{"compound": "Co3S4", "space_group": "Fd-3m", "method": "DFT (r2SCAN)", "formation energy [eV per atom]": -0.5, "lab value": "formation enthalpy -358.99 kJ/mol (298 K)"}
{"compound": "cubic Be3Se4Zn", "space_group": "P-43m", "method": "r2SCANh", "total magnetic moment per atom [μ_B/atom]": 0.0}
{"compound": "K3SrCaY3Mn4O16", "space_group": "P21/m", "method": "DFT (r2SCAN)", "total magnetic moment per atom [μ_B/atom]": 0.0}
{"compound": "monoclinic AgB2O6Sr2", "space_group": "C2/m", "method": "DFT (r2SCAN)", "mean atomic volume [Å3/atom]": 13}
{"compound": "monoclinic Cd2InLiMgS6Zn", "space_group": "P2/m", "method": "hybrid DFT (HSE06)", "calculated direct band gap [eV]": 2.65, "calculated fundamental gap including spin–orbit effects [eV]": 2.63}
{"compound": "Cu2NbSi", "space_group": "Cmcm", "method": "DFT (LDA)", "mean atomic volume [Å3/atom]": 13}
{"compound": "monoclinic CaF32GeMg2Zn12", "space_group": "C2", "method": "r2SCAN+rVV10", "total magnetic moment per atom [μ_B/atom]": 0.0}
{"compound": "tetragonal As8Ga2Ge3Zn3", "space_group": "P-4", "method": "r2SCAN+rVV10", "formation energy [eV per atom]": -0.3}
{"compound": "MgFeSi2N4", "space_group": "P21", "method": "DFT (r2SCAN)", "total magnetic moment per atom [μ_B/atom]": 0.0}
{"compound": "tetragonal iron arsenide (FeAs)", "space_group": "P4/nmm", "method": "DFT (r2SCAN)", "total magnetic moment per atom [μ_B/atom]": 0.0}
{"compound": "cubic AlOs2Ta", "space_group": "Fm-3m", "method": "r2SCAN+rVV10", "mean atomic volume [Å3/atom]": 15}
{"compound": "monoclinic Ho2O7Si2", "space_group": "P2_1/c", "method": "DFT (r2SCAN)", "bulk modulus K [GPa]": 125}